DFT results

1. the reaction Ir(EtCp)(CO)2* → Ir(cyclo[C(CHCH3)CHCHCHCH])(CO)2* + H* on Ir(111) precovered with 1.9 (EtCp) per nm², 1.61 nm² cell: r²SCAN+rVV10//rev-vdW-DF2 (remark: the same calculation in rev-vdW-DF2 missed its lab check on clean surfaces' barriers) transition-state energy referenced to the vapour-phase reactant -2.98 eV, ΔΔE_TS (covered − clean, each vs. gas phase) 0.62 eV
2. reaction Ni(iPr-dad)2* → Ni(iPr-dad)* + iPr-dad* on Ni/Si-terminated NiSi(111) precovered with 0.6 iPr-dad per nm², 1.54 nm² cell, iPr-dad: 1,4-diisopropyl-1,4-diazabutadiene: optB88-vdW//rev-vdW-DF2 (remark: the same calculation in rev-vdW-DF2 missed its lab check on clean surfaces' barriers; the layer rearranges into a higher form than its reference, and a lower one may exist; any barrier to entering the layer is left out; DFT didn't follow the whole path) transition-state energy referenced to the vapour-phase reactant -0.87 eV
3. CH₃OH* → CH₂OH* + H* on Mo(321) precovered with 6.3 Br/nm², 1.11 nm² of surface per periodic cell: RPBE//rev-vdW-DF2 (remark: the layer rearranges into a higher form than its reference, and a lower one may exist; any barrier to entering the layer is left out) transition-state energy referenced to the vapour-phase reactant 1.19 eV
4. the reaction HCHO* → CH2* + O* on Ru(0001) precovered with 0.6 cymene per nm², 1.59 nm² cell, cymene: p-cymene: r²SCAN+rVV10//rev-vdW-DF2 (remark: the same calculation in rev-vdW-DF2 missed its lab check on clean surfaces' barriers; any barrier to entering the layer is left out) transition-state energy referenced to the vapour-phase reactant -0.66 eV
5. reaction Rh(CH2CHCHCH2)(Cp)* → Rh(cyclo[CCHCHCHCH])(CH2CHCHCH2)* + H* on Rh(111) precovered with 1.9 (Cp) per nm², 1.57 nm² of surface per periodic cell: RPBE//rev-vdW-DF2 transition-state energy referenced to the vapour-phase reactant 2.04 eV, ΔΔE_TS (covered − clean, each vs. gas phase) 1.92 eV